copper cobalt germanide CuCo2Ge2 [P2/c], Ni at the Co position (11-fold site), 1 in 12 by GGA-PBEsol (remark: doubtful: it relaxed to a cell whose proportions differ from the given one's by over 8%) => N(E) within ~0.4 eV of EF 0.605 states/eV per atom, spin polarization near EF -1.58 %, cell spin magnetic moment 0.927 μB, max. atomic spin moment ms 0.231 μB